When ScZr2ZnCu2Al3 in Amm2 is calculated with PET-OMAD-S (machine-learned potential), the lowest Γ-point phonon frequency excluding acoustic modes (imaginary reported as negative) is 122.5 cm^-1.
When cubic ScMnCo4 in F-43m, cubic is calculated with GAM, the DOS near EF (about ±0.4 eV) is 1.042 states/eV per atom, the spin polarization ratio near the Fermi energy is -67.00 % and the largest atomic spin magnetic moment is 3.810 μ_B.
We ran r²SCAN+SOC on hexagonal TiZrCGe in P-6m2, hexagonal and found that its mean atomic volume is 14.9 A^3/atom.
We ran HSE on trigonal ordered MnHgSe0.5Te1.5 in P3m1, trigonal (remark: not the ground state) and found that its formation energy per atom is -0.49 eV/atom.
When orthorhombic SrAuZn3 in Fmm2, orthorhombic is calculated with vdW-DF, the DOS near EF (about ±0.4 eV) is 0.486 states/eV per atom.
We ran r²SCAN+SOC on orthorhombic CsKAgAs in Ama2, orthorhombic and found that its formation energy per atom is -0.47 eV/atom.
When tetragonal ordered AlP0.25As0.25Sb0.5 in P-4m2, tetragonal is calculated with SCAN+rVV10, the electron effective mass m* is 0.21 m0.
When BaLaScHfO6 in R3 is calculated with GGA-PBEsol, the low-frequency dielectric constant is 18.4.
We ran MACE-MPA-0 (machine-learned potential) on Mg7S5SeTe in R3m and found that its formation energy per atom is -1.28 eV/atom.
When orthorhombic Rb2Na2HfS4 in C222, orthorhombic is calculated with HSE, the calculated minimum vertical band gap is 3.867 eV.
We ran r²SCAN+D3(BJ) on monoclinic GeSe2O8 in C2/m, monoclinic (remark: doubtful) and found that its unit-cell parameter a is 9.346 Å and its length of lattice vector b is 7.076 Å.
We ran PET-OMAD-S (machine-learned potential) on Be2SeS in Cmmm and found that its bulk modulus B is 79 GPa.
When cubic LaYInCd in F-43m, cubic is calculated with SCAN+rVV10, the formation energy per atom is -0.59 eV/atom.
When Tl2Pb2S3 in C2/m (-1% biaxial strain in the (001) plane) is calculated with HSE, the calculated minimum vertical band gap is 1.352 eV.
We ran HISS on trigonal Zn2ZrN2 in P-3m1, trigonal (at the lattice parameters of Mg2ZrN2) and found that its calculated energy gap is 0.00 eV.
When tetragonal NaBaAs in P4/nmm, tetragonal is calculated with GGA-PBEsol, the Debye temperature derived from elastic moduli is 222.8 K.
We ran PET-OMat-S (machine-learned potential) on Cd2Nb2S7 in C2/m and found that its mean atomic volume is 27.4 A^3/atom.
We ran PET-MAD-S 1.6 (machine-learned potential) on InGa3As2Sb2 in R3m and found that its elastic stiffness coefficient c44 is 27.73 GPa, its VRH Poisson's ratio is 0.258, its empirically estimated Vickers hardness is 4.689 GPa, its polycrystalline P-wave velocity is 4.173 km/s, its transverse wave speed cT in a polycrystalline solid is 2.384 km/s and its Debye temperature derived from elastic moduli is 262.1 K.
We ran HSE on cubic MgScPtCu in F-43m, cubic and found that its formation energy per atom is -0.76 eV/atom.
We ran MACE-MPA-0+D3(BJ) (machine-learned potential) on yellow mercury diiodide in Cmc21, orthorhombic (under an applied pressure of 2 GPa) (remark: doubtful) and found that its lowest Γ-point phonon frequency excluding acoustic modes (imaginary reported as negative) is 24.92 cm^-1.
When Y2OSeF2 in R-3m is calculated with GGA-PBEsol, the electron effective mass m* is 1.06 m0.
When In5P2As3 in I-4m2 is calculated with r²SCAN, the electron effective mass m* is 0.03 m0.
When rhombohedral CrRu2Sn in R-3m, rhombohedral is calculated with optB86b-vdW (remark: doubtful: it includes the strain energy of another functional's geometry), the formation energy per atom is -0.04 eV/atom.
We ran GGA-PBEsol on HgMg5S3Se3 in P3m1 (remark: without LO-TO splitting) and found that its highest phonon wavenumber at q = 0 (without LO–TO splitting) is 378 cm^-1.
We ran HSE on rhombohedral CdPb3S3Se in R3m, rhombohedral (at the lattice parameters of MgPb3S3Se) (remark: without LO-TO splitting) and found that its highest phonon wavenumber at q = 0 (without LO–TO splitting) is 251 cm^-1.
When tetragonal Cs4KCuO2S in P4/mmm, tetragonal is calculated with r²SCAN (remark: doubtful), the directionally averaged hole effective mass (harmonic mean) is 2.284 m0.
When trigonal RbCaSbCl6 in P312, trigonal is calculated with HSE (remark: without LO-TO splitting), the highest phonon wavenumber at q = 0 (without LO–TO splitting) is 251 cm^-1.
We ran revTPSS on tetragonal BeZnSn2As4 in I-42m, tetragonal and found that its calculated minimum vertical band gap is 0.346 eV.
We ran rSCAN on tetragonal VZrCN in I41md, tetragonal and found that its DOS near EF (about ±0.2 eV) is 0.574 states/eV per atom.
We ran DFT-LDA on orthorhombic Ga5NAs4 in Imm2, orthorhombic (remark: doubtful: it includes the strain energy of another functional's geometry) and found that its formation energy per atom is -0.33 eV/atom.
When rhombohedral TiTeHI in R3m, rhombohedral is calculated with DFT-LDA, the lowest Γ-point phonon frequency excluding acoustic modes (imaginary reported as negative) is 96.72 cm^-1.
When cubic VCoGe in F-43m, cubic is calculated with r²SCAN, the electron effective mass m* is 0.43 m0.